First-principles data

surface reaction Ni(CH2CHCH2)* + H* → Ni* + CH3CHCH2* on the Al-terminated NiAl(100) surface by r2SCAN+rVV10//rev-vdW-DF2 (remark: the same calculation in rev-vdW-DF2 missed its lab check; a lower minimum lies just before the saddle) → energy barrier measured from the isolated adsorbed reactants 1.57 eV